- AlCuPt$_{2}$ (No. 123), point defect $\mathrm{Rh_{Pt}}$, on 1 of 16 sublattice sites: SevenNet-0 (machine-learned potential) substitution energy 0.22 eV
- Sn5S8Se2 (P-3m1), As substituting for S (site 3 of 4), 1 in 24: r2SCAN+D3(BJ) substitution energy 2.20 eV
- F$_{5}$MnSr (No. 15), point defect $\mathrm{Br_{F}}$ (site 1 of 3), on 1 of 20 sublattice sites: GAM (remark: not the ground state; doubtful: it includes the strain energy of another functional's geometry) substitution energy 3.09 eV
- Au$_{2}$PtZn (No. 123), point defect $\mathrm{Ni_{Au}}$, on 1 of 16 sublattice sites: AM05 (remark: doubtful: it includes the strain energy of another functional's geometry) substitution energy 0.06 eV
- scandium aluminate perovskite (No. 62), point defect $\mathrm{Pb_{Sc}}$, on 1 of 8 sublattice sites: hybrid DFT (HSE06) (remark: doubtful: it includes the strain energy of another functional's geometry) substitution energy 8.65 eV
- lutetium pyrosilicate (Lu$_{2}$Si$_{2}$O$_{7}$) (No. 12), point defect $\mathrm{Rh_{Lu}}$, on 1 of 6 sublattice sites: mBEEF (remark: doubtful: it includes the strain energy of another functional's geometry) substitution energy 8.63 eV
- 1T-platinum ditelluride, point defect $\mathrm{Ge_{Pt}}$, on 1 of 9 sublattice sites: SevenNet-l3i5 (machine-learned potential) substitution energy 1.28 eV
- CoPdNi6 (Cmmm), Au substituting for Ni (site 3 of 3), 1 in 24: DFT-PBEsol substitution energy 0.68 eV
- Ca$_{2}$GaInN$_{2}$ (No. 99), point defect $\mathrm{Yb_{Ca}}$ (site 1 of 2), on 1 of 8 sublattice sites: PET-OMat-S (machine-learned potential) substitution energy -1.67 eV
- AlCaMg (No. 189), point defect $\mathrm{In_{Al}}$ (next to 6 Ca and 3 Mg), on 1 of 9 sublattice sites: PET-OMat-S (machine-learned potential) substitution energy -0.58 eV
- Bi3AsS6 (Cmc21), Sb substituting for S (next to 1 As and 3 Bi), 1 in 24: DFT-PBEsol (remark: doubtful) substitution energy 1.80 eV
- Mn$_{4}$SiV$_{3}$ (No. 166), point defect $\mathrm{Sn_{V}}$ (8-fold site), on 1 of 12 sublattice sites: PET-OMat-S (machine-learned potential) substitution energy 1.46 eV
- Cu$_{2}$O$_{3}$Sr (No. 65), point defect $\mathrm{Li_{Cu}}$, on 1 of 12 sublattice sites: hybrid DFT (HSE06) substitution energy -2.27 eV
- GaIn$_{6}$Sb$_{7}$ (No. 12), point defect $\mathrm{Sn_{In}}$ (site 1 of 3), on 1 of 18 sublattice sites: DFT (r2SCAN) substitution energy 0.16 eV
- In$_{2}$Zn (No. 225), point defect $\mathrm{Ge_{In}}$, on 1 of 16 sublattice sites: MACE-MPA-0 (machine-learned potential) substitution energy 0.34 eV
- silver thiophosphate (Ag$_{3}$PS$_{4}$) (No. 31), vanadium incorporated on the phosphorus sublattice, on 1 of 4 sublattice sites: hybrid DFT (HSE06) substitution energy -1.50 eV
- fergusonite gadolinium tantalate (No. 15), point defect $\mathrm{La_{Gd}}$, on 1 of 4 sublattice sites: SOGGA (remark: doubtful: it includes the strain energy of another functional's geometry) substitution energy 0.12 eV
- CGaTi$_{2}$ MAX phase (No. 194), point defect $\mathrm{F_{C}}$, on 1 of 8 sublattice sites: PET-MAD-S 1.6 (machine-learned potential) substitution energy -1.25 eV
- magnesium sesquicarbide (Mg$_{2}$C$_{3}$) (No. 12), point defect $\mathrm{Sb_{Mg}}$, on 1 of 24 sublattice sites: hybrid DFT (HSE06) (remark: doubtful: it includes the strain energy of another functional's geometry) substitution energy 4.88 eV
- Y5S7 (C2/m), Se substituting for S (site 2 of 4), 1 in 21: r2SCAN+rVV10 substitution energy 0.65 eV
- pyrite-type GeN2 (Pa-3), S substituting for N, 1 in 16: DFT-PBEsol substitution energy 3.85 eV
- Cu$_{3}$Pd$_{5}$ (No. 65), point defect $\mathrm{Li_{Cu}}$ (next to 2 Cu and 10 Pd), on 1 of 12 sublattice sites: hybrid DFT (HSE06) substitution energy -0.75 eV
- niobium diarsenide (NbAs$_{2}$) (No. 12), point defect $\mathrm{Mn_{Nb}}$, on 1 of 16 sublattice sites: r2SCAN+rVV10 substitution energy 1.98 eV
- Ga$_{5}$In$_{2}$P$_{7}$ (No. 8), point defect $\mathrm{Cd_{In}}$ (site 2 of 2), on 1 of 4 sublattice sites: hybrid DFT (HSE06) (remark: doubtful: it includes the strain energy of another functional's geometry) substitution energy 1.30 eV